ZrHfO4 (No. 7) | DFT-PBEsol | energy of mixing from ZrO2 and HfO2 in the Pca21 structure: 0.135 meV/atom